First-principles data

LaAuO3 in Pbcm, no. 57
functional: r2SCAN
density: 8.43 g/cm³
cohesive energy: 5.27 eV/atom

LiNb6Ir in Pm-3
functional: r2SCAN
density: 9.24 g/cm³
energy above competing phases: 156 meV/atom
cohesive energy: 6.00 eV/atom
states at Fermi level: 0.66 per eV per atom

AlGe3O8 in Immm, no. 71
functional: r2SCAN
density: 5.54 g/cm³
energy above competing phases: 80 meV/atom
cohesive energy: 5.11 eV/atom
states at Fermi level: 0.32 per eV per atom

NaHoSe2 in R-3m, no. 166
functional: r2SCAN+rVV10
density: 5.79 g/cm³
energy above competing phases: -156 meV/atom

LiBC in P63/mmc
functional: r2SCAN
density: 2.17 g/cm³
energy above competing phases: -87 meV/atom
cohesive energy: 5.58 eV/atom

C8H8BNF2 in P2_1, no. 4
functional: r2SCAN+D4
density: 1.48 g/cm³
energy above competing phases: 435 meV/atom

Bi2FeGaO6 in R3
functional: r2SCAN+U
density: 8.58 g/cm³

InTa6S8 in P-3, no. 147
functional: r2SCAN
density: 8.94 g/cm³
energy above competing phases: 36 meV/atom
cohesive energy: 5.94 eV/atom
states at Fermi level: 0.22 per eV per atom

Pd5TlTe2 in I4/mmm, no. 139
functional: r2SCAN+rVV10
density: 10.12 g/cm³
energy above competing phases: 11 meV/atom
cohesive energy: 4.03 eV/atom
states at Fermi level: 0.40 per eV per atom

1T-PtS2 in P-3m1
functional: rev-vdW-DF2
density: 7.86 g/cm³
energy above competing phases: -103 meV/atom
expt.: density 7.66 g/cm³ (298 K)

phosphorus pentoxide (P2O5) in P4_122, no. 91
functional: r2SCAN
density: 2.84 g/cm³
energy above competing phases: 117 meV/atom
cohesive energy: 4.97 eV/atom
expt.: P4O10 (H-form, R3c): density 2.3 g/cm³; P4O10 (phase not stated): cohesive energy 6734.3 kJ/mol (enthalpy of atomisation at 298.15 K)

Ti3Nb3Sb2 in R32
functional: r2SCAN+rVV10
density: 7.75 g/cm³
energy above competing phases: 4 meV/atom
cohesive energy: 5.50 eV/atom
states at Fermi level: 1.15 per eV per atom

cotunnite HfO2 in Pnma
functional: r2SCAN
density: 11.76 g/cm³
energy above competing phases: 116 meV/atom
cohesive energy: 7.70 eV/atom
expt.: HfO2 (phase not stated): density 10.2 g/cm³, cohesive energy 7.98 eV per atom (atomization enthalpy at 298 K, from measured heats, thermochemical cycle)

MnAlAsO6 in P312
functional: r2SCAN+U
density: 5.16 g/cm³
energy above competing phases: 61 meV/atom

Ba3Ir in Cmcm, no. 63
functional: rev-vdW-DF2
density: 6.20 g/cm³
energy above competing phases: 34 meV/atom
states at Fermi level: 0.84 per eV per atom

KTiAs in P4/nmm
functional: r2SCAN
density: 2.73 g/cm³
energy above competing phases: 90 meV/atom
cohesive energy: 3.51 eV/atom
states at Fermi level: 0.69 per eV per atom

Ti2Nb3Co4CuGe5 in R3m
functional: r2SCAN
density: 7.58 g/cm³
energy above competing phases: 10 meV/atom
cohesive energy: 5.23 eV/atom

MnPd7 in Fm-3m, no. 225
functional: r2SCAN
density: 11.12 g/cm³
energy above competing phases: -1 meV/atom
cohesive energy: 4.18 eV/atom

LiTi3Pt2O in Fd-3m, no. 227
functional: r2SCAN
density: 9.96 g/cm³
cohesive energy: 5.62 eV/atom
states at Fermi level: 0.80 per eV per atom

DyLu3Hg4 in Im-3m, no. 229
functional: r2SCAN
density: 12.80 g/cm³
energy above competing phases: 1 meV/atom
states at Fermi level: 0.61 per eV per atom

Li2BeGeS4 in Pna2_1, no. 33
functional: r2SCAN
density: 2.52 g/cm³
energy above competing phases: 8 meV/atom
cohesive energy: 3.91 eV/atom

Ac2Ge2O7 in P2_1/c, no. 14
functional: r2SCAN
density: 7.25 g/cm³
energy above competing phases: -28 meV/atom
cohesive energy: 5.98 eV/atom

RbTiO(NO3)3 in P21
functional: r2SCAN+rVV10
density: 2.71 g/cm³
energy above competing phases: 6 meV/atom
cohesive energy: 4.40 eV/atom

Ta2Mo4C3N3 in Cm, no. 8
functional: r2SCAN
density: 11.09 g/cm³
energy above competing phases: 129 meV/atom
cohesive energy: 6.82 eV/atom
states at Fermi level: 0.19 per eV per atom